First-principles data

orthorhombic-phase Hf0.5Zr0.5O2 layer contacted on both sides by W(001), with oxygen added at 6.0 atoms nm⁻², added N atom (bonded to 2 W at 1.94 to 2.08 Å and 1 Hf at 2.14 Å; 1.3 Å outside the electrode's outer plane that the polarization points away from) at N on O's site (1.3 Å outside the electrode's outer plane that the polarization points away from) in a stack by r²SCAN ΔSCF (remark: atoms' shifts narrowly missed their lab check; one small model of the interface; the stack has a lower, rebuilt form; the oxide's binding energies are probably too high) -> N 1s core-electron binding energy (CEBE) from the Fermi level, with one-line calibration to experiment 396.06 eV
(2×1) Si(100) with one chlorine atom chemisorbed on each atom of the surface dimers, etch step (*Ge)(*Si)(*SiCl)SiCl + Cl2(g) → (*Si)(*SiCl)SiCl2 + *GeCl (Cl2 breaking the Si-Ge back bond; Ge in place of one of the site's Si neighbours), in-plane cell area of 1.18 nm² by HSE06-D3(BJ)//r²SCAN+rVV10 (remark: not checked against measurements) -> ΔE_ads prior to reaction (< 0 when bound) -0.19 eV, E_rxn (product minus isolated reactants) -1.23 eV
clean wurtzite ZnO(10-10) surface, recoil ejection of Zn from the surface, zinc at a depth of 0.84 Å from the slab's highest atom, attached through 4 Zn–O bonds, recoiling perpendicularly outward, 0 K, 1.34 nm² cell by RPBE on r²SCAN geometries (remark: not checked against measurements) -> E_removal (neutral Zn to infinite separation, unrelaxed) 5.84 eV
amorphous Al2O3 between TaN(001) electrodes with 4.8 more O per nm², Si on Al's site (2.9 Å into the amorphous Al2O3 from the electrode's outer plane; nearest its centre are Si at 0.0 Å, O at 1.6 Å and O at 1.6 Å) in a stack by PBEsol on r²SCAN geometries (remark: atoms' shifts narrowly missed their lab check; one small model of the interface; the stack has a lower, rebuilt form) -> defect-induced initial-state Ta 4f binding-energy shift for one atom 3.4 Å from the defect center (lower-valued of 2 site types at that distance) -0.18 eV, initial-state Ta 4f BE shift due to the defect for the atom with the higher of 2 distinct values 3.4 Å from its center -0.06 eV, O 1s ΔBE due to the defect (initial state, single atom, r = 3.5 Å from the defect centre) 0.28 eV
alpha-quartz SiO2 (P3221), Sn on Si's site next to Sn on Si's site, charge -1, spin 1/2, about C1 symmetry, nucleus: O with 1 Si at 1.59 Å and 1 Sn at 1.95 Å, 3.04 Å from the atom with the most spin by HSE (remark: a lower, rearranged state exists) -> integrated p spin density inside the atomic PAW sphere 0.007 electrons
O/Mo(110) (2×1), θ = 0.5 ML, threefold-hollow adsorption, one impact of a neutral 50 eV Ar atom, normal incidence (polar angle 0°), impact parameter 0.1 Å to the highest atom (O), 0.10 Å to O 1.1 Å above the top and 1.65 Å to Mo at the top, slab temperature 0 K, at the force maximum on the projectile by r²SCAN molecular dynamics (remark: one trajectory, not a mean) -> force experienced by the projectile 47.3 eV/Å, projectile–nearest O distance 1.21 angstrom, instantaneous penetration depth of the projectile from the topmost host atom (negative above it) -1.99 angstrom, projectile kinetic energy E_k 23.09 eV
amorphous oxide with a metal composition of In:Ga:Zn = 3:1:2, O atom (bonded to 2 In and 1 Ga; 3.81 Å from the defect) at interstitial H (charge -1; as a hydroxyl; nearest metals Ga at 2.4 Å, Ga at 2.5 Å, In at 2.6 Å, In at 2.7 Å and Zn at 3.2 Å) by r²SCAN (remark: not checked against measurements; a learned potential made the glass; it may ionize in a larger cell; metals trap two of the electrons, and in HSE06 such forms are almost never as stable as charge +1; without the cell's charged background, about 0.2 eV higher per unit of positive charge; with the core hole its sign may differ) -> initial-state ΔBE(O 1s) vs. the O mean in the defect-free film -0.27 eV, initial-state O 1s core-level binding energy shift relative to the same atom in the defect-free structure 0.01 eV
gaseous Zr(OEt)2, name: diethoxozirconium by G0W0@ωB97X-D3(BJ)//ωB97X-D3(BJ) (remark: not checked against measurements; a ground state's spin is unsure; spin-contaminated) -> binding energy of occupied level 1, counted from the highest, with levels of like energy grouped 5.9 eV, binding energy of occupied level 2, counted from the highest, with levels of like energy grouped 10.7 eV, binding energy of occupied level 3, counted from the highest, with levels of like energy grouped 11.0 eV, binding energy of occupied level 4, counted from the highest, with levels of like energy grouped 13.4 eV, binding energy of occupied level 5, counted from the highest, with levels of like energy grouped 13.9 eV, binding energy of occupied level 6, counted from the highest, with levels of like energy grouped 14.5 eV
clean α-Al2O3(0001), surface Al atom (bonded to 4 O, and to Cl of the adsorbate; 0.8 Å above the adsorbate-free surface's top heavy atom) beside reacted WOCl4 (split into Cl2OW (on Al and O) and 2 × Cl (on Al)), θ = 0.73 nm⁻² by PBEsol ΔSCF on r²SCAN+rVV10 geometries (remark: its lab check passed, but had no case like this; its calibration, in a metal, may not carry over; other products may be lower) -> Al 2p3/2 binding energy (referenced to the vacuum level of the adsorbate-free surface, calibrated to one measured line) 78.60 eV
PtAl2 (Fm-3m), Na diffusion via vacancies, substituting for Al, as a complex with a vacant Al site by optB86b-vdW on r²SCAN geometries (remark: not checked against measurements) -> impurity–vacancy binding energy (positive if attractive) 0.31 eV
adsorbate-free Ir(111) surface, ordered monolayer of the phosphonic acid C12H27O3P (R-PO(OH)2 → RPO3* + H2, R = dodecyl), 4.49 molecules/nm², 2 per cell by rev-vdW-DF2 (remark: this kind of calculation missed its lab check; such changes were mostly too negative) -> change in work function after coating (Δφ) -1.85 eV
Ge at the Ru/TiN coincidence phase boundary, (0001) plane of Ru against the N-terminated (111) plane of TiN, solute coverage 1 atom per 1.01 nm², 16:13 coincidence cell, 13.9° rotation, TiN strained 0.3% and 0.3% by RPBE (remark: the same calculation in r2SCAN missed its lab check; an idealized interface, with no sites tried inside the TiN) -> Rice-Wang strengthening energy per solute atom (positive = strengthening, negative = embrittling), solute remaining on the TiN surface -1.17 eV
a-InZnO (In:Zn = 1:5), Zn atom (bonded to 4 O at 1.88 to 2.11 Å), sample 3, generated by quenching, no defect introduced by HSE06 on r²SCAN geometries (remark: such values missed their lab check; a learned potential made the glass) -> ⁶⁷Zn quadrupole coupling constant (C_Q) -27.2 MHz
the aqueous cleavage of the B-N bond of B(NH2)(OH)-NHB(NH2)2 (a cluster model of boron nitride) by HF, 3 further explicit waters, etchant at 1 mol/L, associative path by PBE0-D3(BJ)/SMD//B3LYP-D4 (remark: this method missed its lab check; the change with temperature is unreliable; probably overstates the barrier, as another protonated group would leave first) -> common logarithm of the transition-state theory (TST) rate per bond per second in 1 molar etchant at 80 °C 5.9
monoclinic ZrO2, defect pair of Y incorporated on the Zr sublattice and C incorporated on the O sublattice (YZr–CO), charge +2, spin 1/2, on the O site with 3 Zr at a mean 2.09 Å, about C1 symmetry, nucleus: Zr with 6 O at 2.04 to 2.32 Å and 1 C at 2.54 Å, 2.54 Å from the atom with the most spin by PBEsol on HSE06 geometries -> spin density integrated over the atom's Voronoi cell 0.067 electrons
amorphous InGaZnO4 surface with 6.9 OH groups per nm², band of the bend of OH bonded to Ga and In (the lower in wavenumber of 2 such; one mode per cell) at the reacting site before the step O-H* + O-SiMe2(NMe2)* → (O)2SiMe2* + HNMe2 (earlier: SiMe2(NMe2)2 binds at O-H and loses NMe2 as HNMe2), simulation cell of 1.2 nm² by r²SCAN+rVV10 (remark: one small patch, and a learned potential made the glass) -> contribution of the assigned motion to the band 55 %